methylated a-SiO2 slab modeling SiOCH, bearing 2.8 Si-CH3 groups and 1.4 OH groups per nm², N2H4 adsorbed on a full inhibitor layer of acetic acid (bound by AcOH + OH* → C2H3O2* + H2O; 0.7 per nm²), cell footprint 1.45 nm²
functional: transition-state theory on optB88-vdW//r²SCAN+rVV10
remark: r2SCAN+rVV10 missed its lab check on layers' densities and losses; one patch of a glass that a learned potential made; the slab may have a lower form
150 °C rate constant for desorption as the intact molecule, as log10(k/s⁻¹): 11.7
250 °C rate constant for desorption as the intact molecule, as log10(k/s⁻¹): 12.8

amorphous HfO2 with an OH density of 6.7 nm⁻², functionalized through Mo(cht)(CO)3 → Mo(cht)(CO)2* + CO, cht = cycloheptatriene, reaction Mo(cht)(CO)2* + H2 → MoH(CO)2(cht·H)*, cell footprint 1.19 nm²
functional: HSE06-D3(BJ)//r²SCAN+rVV10
remark: not checked against measurements; a barrierless path may exist; a lower path may exist; one patch of a glass that a learned potential made; the precursor's own reaction is doubtful; the reference surface relaxed to a lower form; the saddle may be that of another motion; the surface rearranged as it relaxed
activation energy from the adsorbed state: 1.54 eV
TS energy relative to separated reactants: 1.41 eV

bare W(110), reaction HfCl4 → HfCl3* + Cl* at a full inhibitor layer of (dimethylamino)dimethyl(3,3,3-trifluoropropyl)silane (bound by SiMe2(C2H4CF3)(NMe2) → SiC6H13NF3* + CH3*; 1.3 per nm²), less one molecule per cell,, 1.48 nm² cell, gas at 10 Pa
functional: transition-state theory on rev-vdW-DF2//r²SCAN+rVV10
remark: not checked against measurements; with estimated vibrations
common logarithm of the forward reaction rate coefficient (per second, from the adsorbed state) at 250 °C: 10.8

2×1 reconstruction of Si(100) with one OH and one H coadsorbed on each dimer and OH at the same end of every dimer in a row, reaction Ru(tmm)(CO)3 → Ru(tmm)(CO)2* + CO (Ru(tmm)(CO)3 = tricarbonyl(trimethylenemethane)ruthenium) at a full inhibitor layer of (dimethylamino)trimethylsilane (bound by SiMe3(NMe2) + H* → SiC3H9* + C2H7N; 3.4 per nm²), less one molecule per cell,, supercell area 1.18 nm², p_gas = 10 Pa
functional: transition-state theory on optB88-vdW//r²SCAN+rVV10
remark: not checked against measurements; from a constrained structure, not a true saddle; with estimated vibrations
log10(r_net / s⁻¹) per site at 150 °C, competing reactions neglected: -12.7
log10(r_net / s⁻¹) per site at 250 °C, competing reactions neglected: -10.4
log10(r_net / s⁻¹) per site at 350 °C, competing reactions neglected: -8.8

amorphous MoO3 with 4.1 × 10¹⁴ OH/cm² (model of Mo native oxide), reaction [C2H5O]* + HfCl4 → Cl* + [C2H5O]HfCl3 at a full inhibitor layer of ethanol (bound by EtOH + OH* → C2H5O* + H2O; 3.4 per nm²), less one molecule per cell,, cell footprint 1.46 nm²
functional: HSE06-D3(BJ)//r²SCAN+rVV10
remark: not checked against measurements; one patch of a glass that a learned potential made; other bonds change too
reaction energy from the separated reactants to the separated products: 0.09 eV

TiN (100), bare, reaction [C4H9S]* + NiCp2 → C5H5* + [C4H9S]Ni(C5H5) (NiCp2 = bis(cyclopentadienyl)nickel) at a full inhibitor layer of butanethiol (bound by BuSH → C4H9S* + ½ H2; 5.6 per nm²), supercell area 1.78 nm², p_gas = 10 Pa
functional: transition-state theory on optB88-vdW//r²SCAN+rVV10
remark: not checked against measurements; from a constrained structure, not a true saddle; the reference layer relaxed to a lower form; with estimated vibrations
Arrhenius activation energy referenced to the adsorbed state at 250 °C: 5.40 eV
common logarithm of the forward reaction rate coefficient (per second, from the adsorbed state) at 250 °C: -39.1
log10 of the reactive sticking coefficient at 250 °C: -51.7

bare TaN(100) (cubic, distorted), reaction Ta(NMe2)5 → Ta(NMe2)4* + NMe2* (Ta(NMe2)5 = pentakis(dimethylamido)tantalum) at a full inhibitor layer of aniline (bound by aniline → C6H6N* + ½ H2; 3.9 per nm²), less one molecule per cell,, cell footprint 1.54 nm²
functional: optB88-vdW//r²SCAN+rVV10
remark: not checked against measurements; from a constrained structure, not a true saddle; its electronic state is in doubt; the ideal slab's distortion is peculiar to this cell
TS energy relative to separated reactants: 1.20 eV
activation energy from the adsorbed state: 2.49 eV
transition-state energy difference between the inhibited and uninhibited surfaces (inhibited − uninhibited, each at its best site): 3.54 eV

clean, unfunctionalized surface of amorphous Al2O3, reaction Ru(PhEt)(Et-chd) → Ru(PhEt)* + Et-chd (Ru(PhEt)(Et-chd) = (1-ethyl-1,4-cyclohexadiene)(ethylbenzene)ruthenium), cell footprint 1.11 nm²
functional: optB88-vdW//r²SCAN+rVV10
remark: r2SCAN+rVV10 missed its lab check on barriers; a higher saddle may lie on the way; a lower path may exist; crowded by its periodic images; one patch of a glass that a learned potential made; the saddle may be that of another motion
TS energy relative to separated reactants: -0.28 eV

Mo(110), with half a layer of O in threefold hollows (2×1), MoO2Cl2 adsorbed on a full inhibitor layer of butanethiol (bound by BuSH → C4H9S* + ½ H2; 5.0 per nm²), less one molecule per cell,, 1.82 nm² cell
functional: transition-state theory on rev-vdW-DF2//r²SCAN+rVV10
remark: not checked against measurements; the reference layer relaxed to a lower form; with estimated vibrations
250 °C rate constant for desorption as the intact molecule, as log10(k/s⁻¹): 12.4

amorphous WO3 slab with a surface OH density of 4.1 per nm², modeling the native oxide on tungsten, reaction MoCl5 → MoCl4* + Cl* at a full inhibitor layer of trimethoxy(propyl)silane (bound by Si(nPr)(OMe)3 + H* → SiC5H13O2* + CH4O; 2.0 per nm²), less one molecule per cell,, cell footprint 1.46 nm²
functional: HSE06-D3(BJ)//r²SCAN+rVV10
remark: not checked against measurements; in the adsorbed product the ligand only bridges to the surface; one patch of a glass that a learned potential made
E(adsorbed products) − E(separated reactants): -0.87 eV

bare ruthenium(0001), tetrakis(dimethylamido)hafnium adsorbed on a full inhibitor layer of 1-hexene (bound by BuCHCH2 → C6H11* + ½ H2; 4.4 per nm²), cell footprint 1.57 nm²
functional: transition-state theory on r²SCAN+rVV10
remark: not checked against measurements; with estimated vibrations
150 °C rate constant for desorption as the intact molecule, as log10(k/s⁻¹): 11.7

disordered RuO2 adlayer on Ru(0001) with surface OH coverage of 3.8 per nm² (model of native RuOx on Ru), bis(cyclopentadienyl)cobalt adsorbed, cell footprint 1.57 nm²
functional: transition-state theory on rev-vdW-DF2//r²SCAN+rVV10
remark: not checked against measurements; crowded by its periodic images; its electronic state is in doubt; one patch of a glass that a learned potential made; the adsorbed molecule is an ion
Arrhenius Ea for molecular desorption at 250 °C: 1.98 eV
150 °C rate constant for desorption as the intact molecule, as log10(k/s⁻¹): -4.7
250 °C rate constant for desorption as the intact molecule, as log10(k/s⁻¹): -0.2
350 °C rate constant for desorption as the intact molecule, as log10(k/s⁻¹): 2.8
450 °C rate constant for desorption as the intact molecule, as log10(k/s⁻¹): 5.0